Simulation summary

According to hybrid DFT (HSE06), Sc2(CN2)3 (scandium carbodiimide) in R-3c has a calculated band-gap energy of 4.65 eV.
According to DFT (r2SCAN), Ni2TiO4 (nickel orthotitanate) in P4122 has a calculated band-gap energy of 1.18 eV.
According to hybrid DFT (HSE06), KSmTe2 in R-3m (remark: 4f levels left out) has a calculated band-gap energy of 1.94 eV.
According to HSEsol, Y3CuSiS7 in P63 has a calculated band-gap energy of 2.59 eV.
According to hybrid DFT (HSE06), Gd8MnAl7O24 in P-1 has a calculated band-gap energy of 3.11 eV.
According to DFT (r2SCAN), Sr16TaNb7O24N8 in Amm2 has a calculated band-gap energy of 0.94 eV.
At the r2SCAN+rVV10 level, In2SnS in I-42d shows a calculated band-gap energy of 0.00 eV.
According to HSE06+D3, Zr3Te2S4 in P3m1 has a calculated band-gap energy of 0.00 eV.
According to DFT-PBEsol, BiSc3Te2 in Cmcm has a calculated band-gap energy of 0.00 eV.
At the DFT (r2SCAN) level, ordered Hf0.5Zr2.5Si2 in P4/m shows a calculated band-gap energy of 0.00 eV.
According to r2SCAN+rVV10, Zn2AlO2N in Cmc21 has a calculated band-gap energy of 2.27 eV.
According to hybrid DFT (HSE06), ZrMoN in P4/nmm has a calculated band-gap energy of 0.00 eV.
At the hybrid DFT (HSE06) level, GdScO3 in Ibca shows a calculated band-gap energy of 5.23 eV.
According to r2SCAN+U+rVV10, pyrochlore Lu2V2O7 in Fd-3m has a calculated band-gap energy of 0.55 eV.
According to DD-r2SCANH with spin-orbit coupling, stannite Cu2CdSiTe4 in I-42m has a calculated band-gap energy of 1.05 eV.
Experiment gives ZnTe (F-43m) a band gap of 2.28 eV (298 K). At the G0W0 with spin-orbit coupling level, ZnTe (zinc telluride) in P6422 shows a calculated band-gap energy of 1.42 eV.